1. TiRhCuPb [#216]: LDA E_f -0.2 eV/atom
2. ordered Hg0.25Zn0.75S0.25Se0.75 [#156]: PBEsol shear modulus (VRH average) 23.68 GPa, VRH Young's modulus 63.05 GPa, elastic stiffness coefficient c11 91.27 GPa, elastic stiffness coefficient c12 46.26 GPa, elastic stiffness coefficient c13 41.27 GPa
3. Ba2RuTaO6 [#225]: PBEsol E_f -2.6 eV/atom
4. In4NAs3 [Pmm2]: PET-OMAD-S (machine-learned potential) atomic volume 24 Å3/atom
5. SrC6 [#166]: HSE06 compression modulus 146 GPa
6. Sr2AuZn [#38]: r2SCAN E_f -0.5 eV/atom
7. Hg4Bi7Sb [#156]: PBEsol compression modulus 36 GPa
8. CrCu5 [Cmmm]: WC average DOS within approximately ±0.4 eV of the Fermi level 0.419 states/eV per atom, largest atomic spin magnetic moment 3.435 μB